Compound, Theory, Remark, Result
one S atom on free-standing monolayer h-BN with a six-atom pore (one ring) whose 6 edge atoms are each terminated by one H, rev-vdW-DF2 on r2SCAN+rVV10 geometries, "r2SCAN+rVV10 missed the one such barrier measured; bonds of the sheet break open; the atom probably desorbs more easily than it passes; partly strain, at r2SCAN+rVV10's lattice constant", energy barrier for passing through the sheet from the landing site 1.92 eV
individual Sc atom on a free-standing 1H-TaS₂ monolayer in which O occupies one S site of the upper S plane, rev-vdW-DF2, not checked against measurements, "through-layer migration barrier for an atom landing on the upper face, relative to its landing site 4.02 eV; ΔE‡ for upward passage through the sheet, relative to the landing site on the lower face 3.54 eV"
one Zr atom on free-standing monolayer 1H-MoSe2 with one Mo vacancy, RPBE on r2SCAN+rVV10 geometries, not checked against measurements; a trap on the path costs more to leave; leaving the opening costs more, energy barrier for passing through the monolayer from the landing site 0.12 eV
"Y adatom on free-standing 1H-MoSe₂ monolayer with a MoSe_3 vacancy cut from the upper face, one Mo removed with three of its Se neighbours", rev-vdW-DF2 on r2SCAN+rVV10 geometries, not checked against measurements; assumes that the spin changes freely; leaving the opening costs more, "through-layer migration barrier for an atom landing on the upper face, relative to its landing site 0.70 eV; ΔE‡ for upward passage through the sheet, relative to the landing site on the lower face 0.30 eV; penetration barrier through the sheet from the most stable site 0.93 eV"
single Re atom on freestanding graphene with a divacancy reconstructed into three pentagons and three heptagons, RPBE on r2SCAN+rVV10 geometries, not checked against measurements, energy barrier for passing through the monolayer from the landing site 1.94 eV
individual Ga atom on a free-standing 1H-MoTe₂ monolayer in which O occupies one Te site of the upper Te plane, r2SCAN+rVV10, not checked against measurements, "through-layer migration barrier for an atom landing on the upper face, relative to its landing site 2.51 eV; ΔE‡ for upward passage through the sheet, relative to the landing site on the lower face 1.89 eV"
single Pb atom on freestanding 1T-TiS₂ monolayer with one S vacancy in the top S layer, RPBE on r2SCAN+rVV10 geometries, not checked against measurements; assumes that the spin changes freely, "through-layer migration barrier for an atom landing on the upper face, relative to its landing site 3.66 eV; ΔE‡ for upward passage through the sheet, relative to the landing site on the lower face 3.61 eV"
one K atom on suspended single-layer 1H-MoSe₂ with a vacancy cluster of one Mo plus its six nearest-neighbour Se atoms, HSE06+rVV10 on r2SCAN+rVV10 geometries, not checked against measurements; the empty opening is metastable; leaving the opening costs more, energy barrier for passing through the monolayer from the landing site 0.83 eV